Within r²SCAN, Ni3YLa [Cmcm] is found to have a mean Bader basin volume (La) of 21.6 Å³, a mean Bader basin volume (Y) of 17.0 Å³ and a mean Bader basin volume (Ni) of 19.5 Å³.

SnPt2LaSb [P4/nmm] was studied in r²SCAN, where its formation energy equals -1.0 eV/atom.

SnY4Te2Se [P2/m] was studied in r2SCAN+rVV10, where its bulk modulus equals 67 GPa.

Ta5NbSn2 [P-4m2] was studied in r²SCAN, where its volume equals 19 Å³/atom.

Within r2SCAN+rVV10, SbSeI [Pnma] is found to have a band centre from the valence band top (filled shells, I 5p) of -1.64 eV.

NiRbAsCl6 [P312] was studied in r2SCAN+U+rVV10, where its volume equals 28 Å³/atom.

SiC [P3m1] was studied in r²SCAN, where its mean electron effective mass equals 0.37 m_e. Measurements on SiC (α, wurtzite, P63mc) find an electron mass of 0.6 m_e.

Within r²SCAN, AgNi3La2Sb4 [P-4m2] is found to have a calculated band gap of 0.0 eV.

LiRaGaF6 [P312] was studied in r²SCAN, where its mean electron effective mass equals 0.52 m_e.

Within r²SCAN, Al2Co15Pr2 [R-3m] (remark: metallic, and in good metals electrons carry most of the heat) is found to have a bulk over shear modulus of 2.77, a longitudinal sound speed of 5.18 km/s, a transverse sound speed of 2.56 km/s, a mean sound speed of 2.87 km/s, a Debye temperature of 361 K and a minimum lattice thermal conductivity of 1.0 W/(m K).

Within r2SCAN shifted to the HSE06 gap, Cu2O3 [R-3c] is found to have a refractive index at long wavelengths of 3.75, an electronic permittivity of 14.1, a refractive index at 589 nm of 5.42, a birefringence at long wavelengths of 0.022, a birefringence at 589 nm of 0.464 and an onset of direct absorption at 1 per μm of 2.22 eV.

Ce3NaCs4Se8 [R-3m] was studied in r2SCAN+rVV10, where its magnetisation equals 0.022 T and its spin polarisation at Fermi level equals 100 %.